Simulation summary

- Fr2SeBr6 [Fm-3m]: r2SCAN+rVV10 conduction-band density-of-states effective mass 1.1 m0, electron effective density of states (Nc) at 300 K 2.9e+19 cm⁻³, energy separation between the two lowest conduction bands 1.00 eV, hole effective mass 1.9 m0, hole density-of-states effective mass 7.6 m0, valence-band effective DOS at 300 K 5.2e+20 cm⁻³
- Sr₃CoPtO₆ [C2/c, #15]: r2SCAN+U conduction-band density-of-states effective mass 5.3 m0, electron effective density of states (Nc) at 300 K 3e+20 cm⁻³, energy of the next same-spin conduction band above the lowest conduction band 0.01 eV, spin splitting between the conduction band edges 0.14 eV, hole effective mass 2.2 m0, hole density-of-states effective mass 2.5 m0
- Fr₃Rb₂IO₆ [C2/m, #12]: r²SCAN conduction-band density-of-states effective mass 0.34 m0, electron effective density of states (Nc) at 300 K 5e+18 cm⁻³, energy separation between the two lowest conduction bands 2.48 eV, hole effective mass 6.0 m0, hole density-of-states effective mass 15 m0, valence-band effective DOS at 300 K 1.5e+21 cm⁻³
- CsZnAs [P6̄m2, #187]: r2SCAN+rVV10 conduction-band density-of-states effective mass 0.12 m0, electron effective density of states (Nc) at 300 K 1e+18 cm⁻³, energy separation between the two lowest conduction bands 0.86 eV, hole effective mass 0.44 m0, hole density-of-states effective mass 1.4 m0, valence-band effective DOS at 300 K 4.1e+19 cm⁻³
- Bi₂MnS₄ [Fd3̄m, #227]: r2SCAN+rVV10 conduction-band density-of-states effective mass 0.52 m0, electron effective density of states (Nc) at 300 K 9.4e+18 cm⁻³, energy of the next same-spin conduction band above the lowest conduction band 0.41 eV, hole effective mass 2.6 m0, hole density-of-states effective mass 11 m0, valence-band effective DOS at 300 K 9.4e+20 cm⁻³
- C₄H₇I₂NS₂ [Cc, #9]: r2SCAN+rVV10 conduction-band density-of-states effective mass 13 m0, electron effective density of states (Nc) at 300 K 1.1e+21 cm⁻³, energy separation between the two lowest conduction bands 0.00 eV, hole effective mass 7.7 m0, hole density-of-states effective mass 14 m0, valence-band effective DOS at 300 K 1.3e+21 cm⁻³
- CaZr₄N₆ [Cmcm, #63]: r²SCAN conduction-band density-of-states effective mass 0.92 m0, electron effective density of states (Nc) at 300 K 2.2e+19 cm⁻³, energy separation between the two lowest conduction bands 0.00 eV, hole effective mass 1.3 m0, hole density-of-states effective mass 2.2 m0, valence-band effective DOS at 300 K 8.1e+19 cm⁻³
- Cs₂PoCl₆ [Fm3̄m, #225]: r2SCAN+rVV10 conduction-band density-of-states effective mass 1.7 m0, electron effective density of states (Nc) at 300 K 5.6e+19 cm⁻³, energy separation between the two lowest conduction bands 0.69 eV, hole effective mass 2.5 m0, hole density-of-states effective mass 9.0 m0, valence-band effective DOS at 300 K 6.8e+20 cm⁻³
- Tl₄HoEr₃S₈ [R3̄m, #166]: r2SCAN+rVV10 conduction-band density-of-states effective mass 1.4 m0, electron effective density of states (Nc) at 300 K 4.3e+19 cm⁻³, energy separation between the two lowest conduction bands 0.02 eV, hole effective mass 0.36 m0, hole density-of-states effective mass 0.41 m0, valence-band effective DOS at 300 K 6.6e+18 cm⁻³
- Rb₂TcI₅Br [I4mm, #107]: r2SCAN+rVV10 conduction-band density-of-states effective mass 2.2 m0, electron effective density of states (Nc) at 300 K 8.1e+19 cm⁻³, energy of the next same-spin conduction band above the lowest conduction band 0.09 eV, hole effective mass 0.97 m0, hole density-of-states effective mass 2.2 m0, valence-band effective DOS at 300 K 8.4e+19 cm⁻³
- Cs₂MnTe₂ [Ibam, #72]: r2SCAN+rVV10 conduction-band density-of-states effective mass 1.1 m0, electron effective density of states (Nc) at 300 K 2.9e+19 cm⁻³, energy of the next same-spin conduction band above the lowest conduction band 0.10 eV, hole effective mass 4.4 m0, hole density-of-states effective mass 6.5 m0, valence-band effective DOS at 300 K 4.2e+20 cm⁻³
- Na3LaY2Se6 [C2/m]: r2SCAN+rVV10 conduction-band density-of-states effective mass 1.3 m0, electron effective density of states (Nc) at 300 K 3.8e+19 cm⁻³, energy separation between the two lowest conduction bands 0.32 eV, hole effective mass 1.2 m0, hole density-of-states effective mass 3.0 m0, valence-band effective DOS at 300 K 1.3e+20 cm⁻³
- Sr₃SnSe₄ [Pmm2, #25]: r2SCAN+rVV10 conduction-band density-of-states effective mass 0.63 m0, electron effective density of states (Nc) at 300 K 1.3e+19 cm⁻³, energy separation between the two lowest conduction bands 1.18 eV, hole effective mass 0.31 m0, hole density-of-states effective mass 0.63 m0, valence-band effective DOS at 300 K 1.3e+19 cm⁻³
- K4Fe4(PO4)5 [Cc]: r2SCAN+U conduction-band density-of-states effective mass 17 m0, electron effective density of states (Nc) at 300 K 1.7e+21 cm⁻³, energy of the next same-spin conduction band above the lowest conduction band 0.06 eV, hole density-of-states effective mass 18 m0, valence-band effective DOS at 300 K 1.9e+21 cm⁻³, E(VB) − E(VB−1) in the spin channel of the valence-band maximum 1.36 eV
- C₁₄H₁₀N₂O₂ [P1̄, #2]: r2SCAN+rVV10 conduction-band density-of-states effective mass 8.9 m0, electron effective density of states (Nc) at 300 K 6.6e+20 cm⁻³, energy separation between the two lowest conduction bands 0.09 eV, hole effective mass 4.7 m0, hole density-of-states effective mass 9.9 m0, valence-band effective DOS at 300 K 7.8e+20 cm⁻³
- Na3Sc(BO3)2 [P21/c]: r²SCAN conduction-band density-of-states effective mass 0.65 m0, electron effective density of states (Nc) at 300 K 1.3e+19 cm⁻³, energy separation between the two lowest conduction bands 0.30 eV, hole effective mass 2.5 m0, hole density-of-states effective mass 4.6 m0, valence-band effective DOS at 300 K 2.5e+20 cm⁻³
- BaMnSn₂Se₄ [Cmcm, #63]: r2SCAN+rVV10 conduction-band density-of-states effective mass 0.67 m0, electron effective density of states (Nc) at 300 K 1.4e+19 cm⁻³, energy of the next same-spin conduction band above the lowest conduction band 0.02 eV, hole effective mass 0.23 m0, hole density-of-states effective mass 0.23 m0, valence-band effective DOS at 300 K 2.7e+18 cm⁻³
- antifluorite Na₂Te: r2SCAN+rVV10 conduction-band density-of-states effective mass 0.24 m0, electron effective density of states (Nc) at 300 K 2.9e+18 cm⁻³, energy separation between the two lowest conduction bands 3.53 eV, hole effective mass 1.7 m0, hole density-of-states effective mass 6.3 m0, valence-band effective DOS at 300 K 3.9e+20 cm⁻³
- CsNaTlAs [Imm2, #44]: r2SCAN+rVV10 conduction-band density-of-states effective mass 2.4 m0, electron effective density of states (Nc) at 300 K 9.3e+19 cm⁻³, energy separation between the two lowest conduction bands 2.09 eV, hole effective mass 0.49 m0, hole density-of-states effective mass 1.2 m0, valence-band effective DOS at 300 K 3.1e+19 cm⁻³
- Th2AmO6 [P-3m1]: r²SCAN conduction-band density-of-states effective mass 15 m0, electron effective density of states (Nc) at 300 K 1.4e+21 cm⁻³, energy of the next same-spin conduction band above the lowest conduction band 0.69 eV, hole effective mass 3.6 m0, hole density-of-states effective mass 5.5 m0, valence-band effective DOS at 300 K 3.2e+20 cm⁻³
- Cs₂Li₂SnBr₆ [C2/m, #12]: r2SCAN+rVV10 conduction-band density-of-states effective mass 1.5 m0, electron effective density of states (Nc) at 300 K 4.7e+19 cm⁻³, energy separation between the two lowest conduction bands 0.42 eV, hole effective mass 1.6 m0, hole density-of-states effective mass 2.9 m0, valence-band effective DOS at 300 K 1.3e+20 cm⁻³
- Ag2HgSiSe4 [I-42m]: r2SCAN+rVV10 conduction-band density-of-states effective mass 0.084 m0, electron effective density of states (Nc) at 300 K 6.1e+17 cm⁻³, energy separation between the two lowest conduction bands 2.20 eV, hole effective mass 0.89 m0, hole density-of-states effective mass 2.6 m0, valence-band effective DOS at 300 K 1e+20 cm⁻³
- Na₃Ce₂AcS₆ [C2/m, #12]: r2SCAN+rVV10 conduction-band density-of-states effective mass 3.9 m0, electron effective density of states (Nc) at 300 K 1.9e+20 cm⁻³, energy of the next same-spin conduction band above the lowest conduction band 0.01 eV, hole density-of-states effective mass 32 m0, valence-band effective DOS at 300 K 4.6e+21 cm⁻³, E(VB) − E(VB−1) in the spin channel of the valence-band maximum 2.00 eV
- Na2NdDyS4 [P2/m]: r²SCAN conduction-band density-of-states effective mass 0.91 m0, electron effective density of states (Nc) at 300 K 2.2e+19 cm⁻³, energy separation between the two lowest conduction bands 0.05 eV, hole effective mass 1.3 m0, hole density-of-states effective mass 2.8 m0, valence-band effective DOS at 300 K 1.2e+20 cm⁻³
- Ba₄Nb₂WO₁₂ [R3m, #160]: r²SCAN conduction-band density-of-states effective mass 1.4 m0, electron effective density of states (Nc) at 300 K 3.9e+19 cm⁻³, energy separation between the two lowest conduction bands 0.08 eV, hole effective mass 5.3 m0, hole density-of-states effective mass 12 m0, valence-band effective DOS at 300 K 1e+21 cm⁻³
- PbSbO(PO₄) [P1̄, #2]: r²SCAN conduction-band density-of-states effective mass 0.83 m0, electron effective density of states (Nc) at 300 K 1.9e+19 cm⁻³, energy separation between the two lowest conduction bands 0.86 eV, hole effective mass 1.5 m0, hole density-of-states effective mass 1.7 m0, valence-band effective DOS at 300 K 5.5e+19 cm⁻³
- Rb₃PrSm₂Te₆ [C2/m, #12]: r2SCAN+rVV10 conduction-band density-of-states effective mass 1.3 m0, electron effective density of states (Nc) at 300 K 3.8e+19 cm⁻³, energy separation between the two lowest conduction bands 0.21 eV, hole effective mass 0.54 m0, hole density-of-states effective mass 1.1 m0, valence-band effective DOS at 300 K 2.7e+19 cm⁻³
- InAsSe₃ [C2/m, #12]: r2SCAN+rVV10 conduction-band density-of-states effective mass 0.64 m0, electron effective density of states (Nc) at 300 K 1.3e+19 cm⁻³, energy separation between the two lowest conduction bands 0.46 eV, hole effective mass 0.68 m0, hole density-of-states effective mass 3.6 m0, valence-band effective DOS at 300 K 1.7e+20 cm⁻³
- Ca(OH)Br [C2/m, #12]: r2SCAN+rVV10 conduction-band density-of-states effective mass 0.37 m0, electron effective density of states (Nc) at 300 K 5.6e+18 cm⁻³, energy separation between the two lowest conduction bands 1.54 eV, hole effective mass 1.5 m0, hole density-of-states effective mass 3.1 m0, valence-band effective DOS at 300 K 1.3e+20 cm⁻³
- Ba₂AuAs [R3m, #160]: r2SCAN+rVV10 conduction-band density-of-states effective mass 0.91 m0, electron effective density of states (Nc) at 300 K 2.2e+19 cm⁻³, energy separation between the two lowest conduction bands 1.21 eV, hole effective mass 5.2 m0, hole density-of-states effective mass 17 m0, valence-band effective DOS at 300 K 1.8e+21 cm⁻³
- MnCrGeF₆ [Cc, #9]: r2SCAN+U conduction-band density-of-states effective mass 5.9 m0, electron effective density of states (Nc) at 300 K 3.6e+20 cm⁻³, energy of the next same-spin conduction band above the lowest conduction band 0.28 eV, hole density-of-states effective mass 22 m0, valence-band effective DOS at 300 K 2.5e+21 cm⁻³, E(VB) − E(VB−1) in the spin channel of the valence-band maximum 0.24 eV
- Sr₂ZnBr₆ [P2₁/c, #14]: r2SCAN+rVV10 conduction-band density-of-states effective mass 0.55 m0, electron effective density of states (Nc) at 300 K 1e+19 cm⁻³, energy separation between the two lowest conduction bands 0.39 eV, hole effective mass 3.6 m0, hole density-of-states effective mass 4.5 m0, valence-band effective DOS at 300 K 2.4e+20 cm⁻³